Crystal  Symmetry  Case  Theory  Remark  Result
BaSn  #63  r2SCAN-optimized geometry with lattice parameters c < a < b  HSE06  -  Sharvin conductance per unit area through the (111) plane 0.101 ×10¹⁵ S/m²
BNi₂  #140  crystal structure from r2SCAN  r2SCAN  -  Sharvin conductance per unit area through the (001) plane 1.10 ×10¹⁵ S/m²; Sharvin conductance per unit area through the (100) plane 0.818 ×10¹⁵ S/m²; Sharvin conductance per unit area through the (110) plane 0.881 ×10¹⁵ S/m²; Sharvin conductance per unit area through the (101) plane 1.04 ×10¹⁵ S/m²; Sharvin conductance per unit area through the (111) plane 1.02 ×10¹⁵ S/m²
LaZn₂  #74  geometry optimized at the r²SCAN level, axis convention a < c < b  LAK  -  Sharvin conductance per unit area through the (111) plane 0.538 ×10¹⁵ S/m²
BaZn2Si2  I4/mmm  r2SCAN structure  LAK  -  Sharvin conductance per unit area through the (001) plane 0.194 ×10¹⁵ S/m²; Sharvin conductance per unit area through the (100) plane 0.263 ×10¹⁵ S/m²; Sharvin conductance per unit area through the (110) plane 0.248 ×10¹⁵ S/m²; Sharvin conductance per unit area through the (101) plane 0.256 ×10¹⁵ S/m²; Sharvin conductance per unit area through the (111) plane 0.247 ×10¹⁵ S/m²
Ti2Ni-type CoHf₂  -  crystal structure from r2SCAN  r2SCAN  -  Sharvin conductance per unit area through the (001) plane 0.269 ×10¹⁵ S/m²; Sharvin conductance per unit area through the (110) plane 0.293 ×10¹⁵ S/m²; Sharvin conductance per unit area through the (111) plane 0.309 ×10¹⁵ S/m²
AlB2-type B₂Hf  -  crystal structure from r2SCAN  LAK  -  Sharvin conductance per unit area through the (0001) plane 0.333 ×10¹⁵ S/m²; Sharvin conductance per unit area through the (101̄0) plane 0.356 ×10¹⁵ S/m²; Sharvin conductance per unit area through the (112̄0) plane 0.358 ×10¹⁵ S/m²; Sharvin conductance per unit area through the (101̄1) plane 0.356 ×10¹⁵ S/m²
Li2PtIn  F-43m  -  RPBE  not checked against measurements  Sharvin conductance per unit area through the (001) plane 0.781 ×10¹⁵ S/m²; Sharvin conductance per unit area through the (110) plane 0.743 ×10¹⁵ S/m²; Sharvin conductance per unit area through the (111) plane 0.752 ×10¹⁵ S/m²; ballistic conductance per area, mean over all planes 0.757 ×10¹⁵ S/m²
PSn  #107  crystal structure from r2SCAN  r2SCAN  -  Sharvin conductance per unit area through the (001) plane 0.219 ×10¹⁵ S/m²; Sharvin conductance per unit area through the (100) plane 0.775 ×10¹⁵ S/m²; Sharvin conductance per unit area through the (110) plane 0.672 ×10¹⁵ S/m²; Sharvin conductance per unit area through the (101) plane 0.660 ×10¹⁵ S/m²; Sharvin conductance per unit area through the (111) plane 0.627 ×10¹⁵ S/m²
AsTi  #194  crystal structure from r2SCAN  HSE06  -  Sharvin conductance per unit area through the (0001) plane 0.243 ×10¹⁵ S/m²; Sharvin conductance per unit area through the (101̄0) plane 0.306 ×10¹⁵ S/m²; Sharvin conductance per unit area through the (112̄0) plane 0.315 ×10¹⁵ S/m²; Sharvin conductance per unit area through the (101̄1) plane 0.304 ×10¹⁵ S/m²
Sc2BC2  I4/mmm  r2SCAN structure  PBEsol  -  Sharvin conductance per unit area through the (001) plane 0.614 ×10¹⁵ S/m²; Sharvin conductance per unit area through the (100) plane 0.390 ×10¹⁵ S/m²; Sharvin conductance per unit area through the (110) plane 0.406 ×10¹⁵ S/m²; Sharvin conductance per unit area through the (101) plane 0.436 ×10¹⁵ S/m²; Sharvin conductance per unit area through the (111) plane 0.435 ×10¹⁵ S/m²
La2Au  Pnma  r2SCAN structure, axes b < a < c  r2SCAN with spin–orbit coupling  -  Sharvin conductance per unit area through the (111) plane 0.371 ×10¹⁵ S/m²
NaTl-type LiCd  Fd-3m  r2SCAN structure  PBEsol  -  Sharvin conductance per unit area through the (001) plane 0.745 ×10¹⁵ S/m²; Sharvin conductance per unit area through the (110) plane 0.723 ×10¹⁵ S/m²; Sharvin conductance per unit area through the (111) plane 0.748 ×10¹⁵ S/m²
Ag₂Al₇Ca₃  #166  crystal structure from r2SCAN  LAK  -  Sharvin conductance per unit area through the (0001) plane 0.308 ×10¹⁵ S/m²; Sharvin conductance per unit area through the (101̄0) plane 0.509 ×10¹⁵ S/m²; Sharvin conductance per unit area through the (112̄0) plane 0.522 ×10¹⁵ S/m²; Sharvin conductance per unit area through the (101̄1) plane 0.503 ×10¹⁵ S/m²
CrB-type GeSr  -  r2SCAN-optimized geometry with lattice parameters c < a < b  r2SCAN  -  Sharvin conductance per unit area through the (111) plane 0.214 ×10¹⁵ S/m²
AsInPd₅  #123  crystal structure from r2SCAN  PBEsol  -  Sharvin conductance per unit area through the (001) plane 0.265 ×10¹⁵ S/m²; Sharvin conductance per unit area through the (100) plane 0.197 ×10¹⁵ S/m²; Sharvin conductance per unit area through the (110) plane 0.209 ×10¹⁵ S/m²; Sharvin conductance per unit area through the (101) plane 0.218 ×10¹⁵ S/m²; Sharvin conductance per unit area through the (111) plane 0.215 ×10¹⁵ S/m²
B2 BeRh  -  -  PBEsol  not checked against measurements  Sharvin conductance per unit area through the (001) plane 1.41 ×10¹⁵ S/m²; Sharvin conductance per unit area through the (110) plane 1.44 ×10¹⁵ S/m²; Sharvin conductance per unit area through the (111) plane 1.45 ×10¹⁵ S/m²; ballistic conductance per area, mean over all planes 1.43 ×10¹⁵ S/m²
BaPdSb₂  #63  geometry optimized at the r²SCAN level, axis convention a < c < b  r2SCAN  without dispersion, so weakly bound layers or chains may lie too far apart  Sharvin conductance per unit area through the (001) plane 0.329 ×10¹⁵ S/m²; Sharvin conductance per unit area through the (100) plane 0.269 ×10¹⁵ S/m²; Sharvin conductance per unit area through the (010) plane 0.141 ×10¹⁵ S/m²; Sharvin conductance per unit area through the (110) plane 0.264 ×10¹⁵ S/m²; Sharvin conductance per unit area through the (101) plane 0.317 ×10¹⁵ S/m²; Sharvin conductance per unit area through the (011) plane 0.322 ×10¹⁵ S/m²
CGeTi₂ MAX phase  -  crystal structure from r2SCAN  LAK  -  Sharvin conductance per unit area through the (0001) plane 0.486 ×10¹⁵ S/m²; Sharvin conductance per unit area through the (101̄0) plane 0.612 ×10¹⁵ S/m²; Sharvin conductance per unit area through the (112̄0) plane 0.616 ×10¹⁵ S/m²; Sharvin conductance per unit area through the (101̄1) plane 0.622 ×10¹⁵ S/m²
LaMg₂Pd  #63  geometry optimized at the r²SCAN level, axis convention a < c < b  r2SCAN with spin–orbit coupling  -  Sharvin conductance per unit area through the (001) plane 0.310 ×10¹⁵ S/m²; Sharvin conductance per unit area through the (100) plane 0.439 ×10¹⁵ S/m²; Sharvin conductance per unit area through the (010) plane 0.207 ×10¹⁵ S/m²; Sharvin conductance per unit area through the (110) plane 0.415 ×10¹⁵ S/m²; Sharvin conductance per unit area through the (101) plane 0.419 ×10¹⁵ S/m²; Sharvin conductance per unit area through the (011) plane 0.286 ×10¹⁵ S/m²
In₄Lu₅Ni₂  #55  r2SCAN-optimized geometry with lattice parameters c < a < b  HSE06  -  Sharvin conductance per unit area through the (111) plane 0.470 ×10¹⁵ S/m²
Ge₆Ir₇Sc₄  #229  crystal structure from r2SCAN  r2SCAN  -  Sharvin conductance per unit area through the (001) plane 0.279 ×10¹⁵ S/m²; Sharvin conductance per unit area through the (110) plane 0.299 ×10¹⁵ S/m²; Sharvin conductance per unit area through the (111) plane 0.305 ×10¹⁵ S/m²
K3Au5Pb  Imma  r2SCAN structure, axes a < c < b  PBEsol  -  Sharvin conductance per unit area through the (111) plane 0.205 ×10¹⁵ S/m²
CdHg₂  #139  crystal structure from r2SCAN  r2SCAN with spin–orbit coupling  the lattice has imaginary phonons at 295 K in one or more functionals  Sharvin conductance per unit area through the (001) plane 0.662 ×10¹⁵ S/m²; Sharvin conductance per unit area through the (100) plane 0.566 ×10¹⁵ S/m²; Sharvin conductance per unit area through the (110) plane 0.570 ×10¹⁵ S/m²; Sharvin conductance per unit area through the (101) plane 0.612 ×10¹⁵ S/m²; Sharvin conductance per unit area through the (111) plane 0.596 ×10¹⁵ S/m²
BRe₃  #63  geometry optimized at the r²SCAN level, axis convention a < c < b  r2SCAN with spin–orbit coupling  -  Sharvin conductance per unit area through the (001) plane 0.734 ×10¹⁵ S/m²; Sharvin conductance per unit area through the (100) plane 0.859 ×10¹⁵ S/m²; Sharvin conductance per unit area through the (010) plane 0.461 ×10¹⁵ S/m²; Sharvin conductance per unit area through the (110) plane 0.833 ×10¹⁵ S/m²; Sharvin conductance per unit area through the (101) plane 0.871 ×10¹⁵ S/m²; Sharvin conductance per unit area through the (011) plane 0.679 ×10¹⁵ S/m²